With PBEsol, we obtain for Ir(111) surface alloy with 25 at.% Ni in the outermost layer (remark: the added element's arrangement is assumed) an ε_d − E_F of surface-layer Ir of -2.12 eV and an ε_d − E_F of surface-layer Ni of -1.50 eV.
With PBEsol, we obtain for a coherently strained 2 ML Ir overlayer on Rh(111) (remark: the added element's arrangement is assumed) an ε_d − E_F of surface-layer Ir of -2.35 eV.